* SnSeTe (P-6m2, #187): PET-OMat-S (machine-learned potential) (remark: doubtful: it includes the strain energy of another functional's geometry) ΔHf -0.1 eV/atom
* SbNbH8 (C2/m): PET-MAD-S 1.6 (machine-learned potential) (remark: doubtful: it includes the strain energy of another functional's geometry) ΔHf 0.6 eV/atom
* Zn3CSe (P3m1, #156): GGA-PBEsol ΔHf 0.3 eV/atom
* SrPd2AsBi (I4mm, #107): LDA (remark: doubtful: it includes the strain energy of another functional's geometry) ΔHf -0.7 eV/atom
* Hf3TiS8 (P-4m2, #115): MACE-MPA-0 (machine-learned potential) ΔHf -1.2 eV/atom
* Cs2BiPb3 (R-3m, #166): GGA-PBE (remark: doubtful: it includes the strain energy of another functional's geometry) ΔHf -0.2 eV/atom
* In5PAs2Sb2 (Cm): PET-OMat-S (machine-learned potential) ΔHf -0.2 eV/atom
* Hf4CN3 (R-3m, #166): r2SCAN+rVV10 (remark: doubtful: it includes the strain energy of another functional's geometry) ΔHf -1.9 eV/atom
* ZrFeP (P-62m, #189): PW91 (remark: doubtful: it includes the strain energy of another functional's geometry) ΔHf -1.0 eV/atom
* Cd6S3SeTe2 (Pmm2, #25): GGA-PBEsol ΔHf -0.5 eV/atom
* B4 zinc(II) oxide: LDA ΔHf -1.6 eV/atom [experiment: formation enthalpy -348 kJ/mol (zincite, 298 K)]
* Ga2PAs (Pmn21, #31): GGA-PBEsol ΔHf -0.4 eV/atom
* Sc2HfGeO7 (Cmc21, #36): SevenNet-l3i5+D3(BJ) (machine-learned potential) ΔHf -2.9 eV/atom
* Ba2Ag2PBi (P-6m2, #187): GGA-PBEsol ΔHf -0.7 eV/atom
* InGaAsSb (P3m1): GGA-PBE ΔHf -0.2 eV/atom
* TaWSe4 (P-6m2, #187): PBE+D3(BJ) ΔHf -0.7 eV/atom
* SrCaRuO4 (I4mm, #107): vdW-DF-cx (remark: doubtful: it includes the strain energy of another functional's geometry) ΔHf -2.3 eV/atom
* SrRuO3 (monostrontium ruthenate) (P4/mbm, #127): GGA-PBEsol ΔHf -1.9 eV/atom
* WMoN2I2 (P-6m2): vdW-DF-cx ΔHf 0.1 eV/atom
* SbBP2 (P3m1): GGA-PBE ΔHf 0.2 eV/atom
* Bi2Ga2AlN5 (I-4m2, #119): r²SCAN ΔHf 0.0 eV/atom
* WCrO6 (P4212, #90): GGA-PBE (remark: doubtful: it includes the strain energy of another functional's geometry) ΔHf -1.8 eV/atom
* RuCrN2 (P3m1, #156): PET-OMat-S (machine-learned potential) ΔHf -0.1 eV/atom
* GdCo2Ge2 (I4/mmm, #139): GGA-PBE ΔHf -0.6 eV/atom
* IrNi3GeSi3 (Pm, #6): GGA-PBEsol ΔHf -0.6 eV/atom
* Pb2ScNbO6 (PSN) (Amm2, #38): RPBE ΔHf -2.2 eV/atom
* In2AsN (Cm, #8): PET-OMAD-S (machine-learned potential) ΔHf 0.0 eV/atom
* SrMg4Si3 (P4/mmm, #123): PET-OMAD-S (machine-learned potential) ΔHf -0.3 eV/atom
* Mg7Nb4V2 (R-3m): GGA-PBE ΔHf 0.4 eV/atom
* MnFe2F9 (C2/m): PBE+U ΔHf -2.7 eV/atom
* Zr3RuN4 (P-6m2, #187): r²SCAN ΔHf -1.1 eV/atom
* NaSr2Fe3O6 (Fmmm): PBE+U ΔHf -2.0 eV/atom